Task: estimate the transition-state theory on optB88-vdW//r2SCAN+rVV10 result for the reaction Hf(NMe2)4 → C8H23HfN4* + H* (by C-H scission; Hf(NMe2)4 = tetrakis(dimethylamido)hafnium) at a full inhibitor layer of C6H6 (bound by C6H6 → C6H6*; 2.5 per nm²), less one molecule per cell, on clean Ru(0001) (surface cell area 1.57 nm², p = 10 Pa) (remark: not checked against measurements; an unconfirmed saddle; no path to this product was searched; the inhibitors move aside, over an unknown barrier; with estimated vibrations).
Answer: log10 of the reverse rate constant in s⁻¹ (250 °C) 2.4

Q: What does transition-state theory on rev-vdW-DF2//r2SCAN+rVV10 give for the reaction HfCp(NMe2)3 → C11H22HfN3* + H* (by C-H scission; HfCp(NMe2)3 = (cyclopentadienyl)tris(dimethylamido)hafnium) at a full inhibitor layer of thiophene (bound by thiophene → C4H4S*; 2.7 per nm²) on clean W(110) (surface cell area 1.48 nm², p = 10 Pa) (remark: not checked against measurements; a product has no bond to the surface, and might desorb; with estimated vibrations)?
A: The log10 of the reverse rate constant in s⁻¹ (250 °C) is 10.1.

Task: estimate the transition-state theory on rev-vdW-DF2//r2SCAN+rVV10 result for the reaction [C4H10N]* + HfCp(NMe2)3 → NMe2* + [C4H10N]Hf(C5H5)(NMe2)2 (HfCp(NMe2)3 = (cyclopentadienyl)tris(dimethylamido)hafnium) at a full inhibitor layer of butylamine (bound by BuNH2 + OH* → C4H10N* + H2O; 4.2 per nm²), less one molecule per cell, on a-HfO2 with an OH site density of 6.7 sites/nm² (surface cell area 1.19 nm², p = 10 Pa) (remark: not checked against measurements; from a constrained structure, not a true saddle; in the adsorbed product the ligand only bridges to the surface; one patch of a glass that a learned potential made; the constraint may raise the top; with estimated vibrations).
Answer: log10 of the reverse rate constant in s⁻¹ (250 °C) 9.5

Q: What does transition-state theory on r2SCAN+rVV10 give for the reaction O-H* + Hf(NO3)4 → O-Hf(NO3)3* + HNO3 on TiN(111), with a full layer of O in the places of the next N, and H on one O in three (0.93 nm² cell, gas at 10 Pa) (remark: this method missed its lab check on sticking probabilities; a lower path may exist)?
A: The log10 of the reverse rate constant in s⁻¹ (250 °C) is 11.5 and the log10 of the reaction probability per collision (250 °C) is -1.1.